Simulation summary

Calculations on copper(I) dicyanamide (CuC2N3) (space group No. 63) with optB88-vdW yield an enthalpy of formation of 0.27 eV atom⁻¹.
Calculations on SnHfSiGeO7 (space group No. 1) with HSE06 yield an enthalpy of formation of -2.41 eV atom⁻¹.
With PET-OMat-S (machine-learned potential), we obtain for TlGeI3 (space group No. 148) an enthalpy of formation of -0.58 eV atom⁻¹.
With LDA, we obtain for ordered Zn0.5Hg0.5PbS2 (space group No. 111) an enthalpy of formation of -0.43 eV atom⁻¹.
With HSE06, we obtain for Pb2Sn3HgSe6 (space group Cm) an enthalpy of formation of -0.42 eV atom⁻¹.
Calculations on PdAu5 (space group Cmmm) with HSE06 yield an enthalpy of formation of -0.08 eV atom⁻¹.
Calculations on Y3TeS2 (space group No. 164) with optB88-vdW (remark: doubtful: it includes the strain energy of another functional's geometry) yield an enthalpy of formation of -2.06 eV atom⁻¹.
With WC, we obtain for the platinum tin phosphide Pt5SnP (space group No. 123) (remark: doubtful: it includes the strain energy of another functional's geometry) an enthalpy of formation of -0.41 eV atom⁻¹.
Calculations on ZnGePAs (space group No. 9) with r2SCAN yield an enthalpy of formation of -0.26 eV atom⁻¹.
Calculations on the rubidium beryllium phosphide RbBeP (space group No. 187) with LDA yield an enthalpy of formation of -0.43 eV atom⁻¹.
Calculations on Ga3AlBAs5 (space group No. 160) with PET-MAD-S 1.6 (machine-learned potential) yield an enthalpy of formation of -0.28 eV atom⁻¹.
Calculations on the silver copper bromide AgCuBr6 (space group No. 149) with LDA yield an enthalpy of formation of -0.46 eV atom⁻¹.